Calculated properties

According to MACE-MPA-0 (machine-learned potential), a silicon-for-phosphorus substitution in B4N3P (Amm2, #38) (1 in 8) has a substitution energy of 1.53 eV.